hexagonal MgRuAs (P-62m, No. 189); r²SCAN; ruthenium 4d occupation number per atom: 7.6; occupied Ru 4d band center relative to the Fermi level: -2.30 eV; arsenic 4s occupation number per atom: 1.6; occupied As 4s band center relative to the Fermi level: -12.21 eV; arsenic 4p occupation number per atom: 4.0; occupied As 4p band center relative to the Fermi level: -4.44 eV
trigonal Rb3U2PuO9 (P3m1, No. 156); r²SCAN+U; rubidium 4p occupation number per atom: 5.9; barycentre of the filled part of the Rb 4p band referenced to the valence band edge Ev: -9.76 eV; uranium 6d occupation number per atom: 1.7; barycentre of the filled part of the U 6d band referenced to the valence band edge Ev: -3.74 eV; uranium 5f occupation number per atom: 2.5; barycentre of the filled part of the U 5f band referenced to the valence band edge Ev: -2.13 eV
La2PtP (R-3m); r²SCAN+rVV10; phosphorus 3p occupation number per atom: 3.7; occupied P 3p band center relative to the Fermi level: -2.33 eV
monoclinic Y3Ag2Ga4 (C2/m, No. 12); r²SCAN; yttrium 4d occupation number per atom: 2.1; occupied Y 4d band center relative to the Fermi level: -2.45 eV; silver 4d occupation number per atom: 9.7; occupied Ag 4d band center relative to the Fermi level: -5.53 eV; gallium 4s occupation number per atom: 1.1; occupied Ga 4s band center relative to the Fermi level: -6.84 eV
WRh6Sb (P4/mmm); r²SCAN; tungsten 5d occupation number per atom: 4.6; occupied W 5d band center relative to the Fermi level: -3.72 eV; rhodium 4d occupation number per atom: 8.2; occupied Rh 4d band center relative to the Fermi level: -3.08 eV; antimony 5s occupation number per atom: 1.5; occupied Sb 5s band center relative to the Fermi level: -10.55 eV
monoclinic Rb2Cr2TiSe6 (C2/m, No. 12); r²SCAN+rVV10; rubidium 4p occupation number per atom: 6.0; barycentre of the filled part of the Rb 4p band referenced to the valence band edge Ev: -11.68 eV; chromium 3d occupation number per atom: 4.7; barycentre of the filled part of the Cr 3d band referenced to the valence band edge Ev: -2.22 eV; titanium 3d occupation number per atom: 2.5; barycentre of the filled part of the Ti 3d band referenced to the valence band edge Ev: -2.92 eV
orthorhombic CsPaIrO6 (Imma, No. 74); r²SCAN; iridium 5d occupation number per atom: 6.0; barycentre of the filled part of the Ir 5d band referenced to the valence band edge Ev: -5.03 eV; oxygen 2p occupation number per atom: 4.7; barycentre of the filled part of the O 2p band referenced to the valence band edge Ev: -2.69 eV
C10H14N2O4S (P-1); r²SCAN+rVV10; carbon 2p occupation number per atom: 2.6; barycentre of the filled part of the C 2p band referenced to the valence band edge Ev: -4.86 eV; hydrogen 1s occupation number per atom: 0.7; barycentre of the filled part of the H 1s band referenced to the valence band edge Ev: -4.87 eV; oxygen 2p occupation number per atom: 4.4; barycentre of the filled part of the O 2p band referenced to the valence band edge Ev: -3.84 eV
tetragonal Ti5AgAl4 (P4/mmm, No. 123); r²SCAN; titanium 3d occupation number per atom: 3.0; occupied Ti 3d band center relative to the Fermi level: -1.43 eV; silver 4d occupation number per atom: 9.7; occupied Ag 4d band center relative to the Fermi level: -5.27 eV; aluminum 3p occupation number per atom: 2.4; occupied Al 3p band center relative to the Fermi level: -3.04 eV
orthorhombic Zr3Fe2Co (Cmmm, No. 65); r²SCAN; zirconium 4d occupation number per atom: 3.2; occupied Zr 4d band center relative to the Fermi level: -2.16 eV; iron 3d occupation number per atom: 6.9; occupied Fe 3d band center relative to the Fermi level: -1.57 eV; cobalt 3d occupation number per atom: 7.8; occupied Co 3d band center relative to the Fermi level: -2.23 eV
orthorhombic Sc3AuGa3 (Imm2, No. 44); r²SCAN; scandium 3d occupation number per atom: 1.8; occupied Sc 3d band center relative to the Fermi level: -1.74 eV; gold 5d occupation number per atom: 9.5; occupied Au 5d band center relative to the Fermi level: -5.40 eV; gallium 4s occupation number per atom: 1.2; occupied Ga 4s band center relative to the Fermi level: -6.78 eV
monoclinic Tl2PbHfCl8 (P2/m, No. 10); r²SCAN+rVV10; hafnium 5d occupation number per atom: 2.4; chlorine 3p occupation number per atom: 5.4; barycentre of the filled part of the Cl 3p band referenced to the valence band edge Ev: -2.36 eV
PdGe2Te4 (R-3m); r²SCAN+rVV10; palladium 4d occupation number per atom: 9.1; occupied Pd 4d band center relative to the Fermi level: -4.07 eV; germanium 4s occupation number per atom: 1.8; occupied Ge 4s band center relative to the Fermi level: -8.05 eV; germanium 4p occupation number per atom: 2.3; tellurium 5s occupation number per atom: 1.8
Na3BO3 (P21/c); r²SCAN; boron 2p occupation number per atom: 1.1; barycentre of the filled part of the B 2p band referenced to the valence band edge Ev: -3.96 eV; oxygen 2p occupation number per atom: 5.1; barycentre of the filled part of the O 2p band referenced to the valence band edge Ev: -2.26 eV
RbGaO2 (Pbca); r²SCAN; oxygen 2p occupation number per atom: 5.1; barycentre of the filled part of the O 2p band referenced to the valence band edge Ev: -1.30 eV
monoclinic AgRe4O8F13 (C2, No. 5); r²SCAN+rVV10; fluorine 2p occupation number per atom: 5.5; barycentre of the filled part of the F 2p band referenced to the valence band edge Ev: -3.93 eV
tetragonal W2Ru3Ga (P4/mmm, No. 123); r²SCAN; gallium 4p occupation number per atom: 2.2; occupied Ga 4p band center relative to the Fermi level: -4.18 eV
monoclinic YAu8Ga2 (C2/m, No. 12); r²SCAN; yttrium 4d occupation number per atom: 2.1; occupied Y 4d band center relative to the Fermi level: -3.17 eV; gold 5d occupation number per atom: 9.7; occupied Au 5d band center relative to the Fermi level: -4.78 eV; gallium 4s occupation number per atom: 1.4; occupied Ga 4s band center relative to the Fermi level: -6.75 eV
orthorhombic KLiAg2I4 (I222, No. 23); r²SCAN+rVV10; potassium 3p occupation number per atom: 6.0; barycentre of the filled part of the K 3p band referenced to the valence band edge Ev: -13.85 eV; silver 4d occupation number per atom: 9.9; barycentre of the filled part of the Ag 4d band referenced to the valence band edge Ev: -3.59 eV; iodine 5p occupation number per atom: 5.6; barycentre of the filled part of the I 5p band referenced to the valence band edge Ev: -2.39 eV
monoclinic Ca2TiVO6 (P21/m, No. 11); r²SCAN+U; titanium 3d occupation number per atom: 1.9; barycentre of the filled part of the Ti 3d band referenced to the valence band edge Ev: -4.63 eV; vanadium 3d occupation number per atom: 2.9; barycentre of the filled part of the V 3d band referenced to the valence band edge Ev: -3.77 eV; oxygen 2p occupation number per atom: 5.1; barycentre of the filled part of the O 2p band referenced to the valence band edge Ev: -3.61 eV
tetragonal Eu2Be2GeO7 (P-421m, No. 113); r²SCAN; germanium 4p occupation number per atom: 1.0; barycentre of the filled part of the Ge 4p band referenced to the valence band edge Ev: -4.49 eV; oxygen 2p occupation number per atom: 4.9; barycentre of the filled part of the O 2p band referenced to the valence band edge Ev: -2.34 eV
triclinic CoOs2F12 (P-1, No. 2); r²SCAN+U+rVV10; cobalt 3d occupation number per atom: 7.1; barycentre of the filled part of the Co 3d band referenced to the valence band edge Ev: -2.55 eV; osmium 5d occupation number per atom: 5.0; barycentre of the filled part of the Os 5d band referenced to the valence band edge Ev: -4.40 eV; fluorine 2p occupation number per atom: 5.5; barycentre of the filled part of the F 2p band referenced to the valence band edge Ev: -4.31 eV
orthorhombic Ba2CrO4 (Pnma, No. 62); r²SCAN+U; barium 5p occupation number per atom: 5.9; barycentre of the filled part of the Ba 5p band referenced to the valence band edge Ev: -12.48 eV; chromium 3d occupation number per atom: 4.0; barycentre of the filled part of the Cr 3d band referenced to the valence band edge Ev: -3.72 eV; oxygen 2p occupation number per atom: 5.0; barycentre of the filled part of the O 2p band referenced to the valence band edge Ev: -3.59 eV
monoclinic Bi3ScO6 (P21/c, No. 14); r²SCAN; oxygen 2p occupation number per atom: 5.0; barycentre of the filled part of the O 2p band referenced to the valence band edge Ev: -2.64 eV